First-principles data

Compound & Space group & Theory & Remark & Mixing energy relative to Sn and Si in the I41/amd structure [meV atom⁻¹] \\
\hline
SnSi$_{3}$ & I$\bar{4}$2d, tetragonal & PET-OMAD-S (machine-learned potential) & doubtful: the cell and its end members may not have kept one structure & 119.8 \\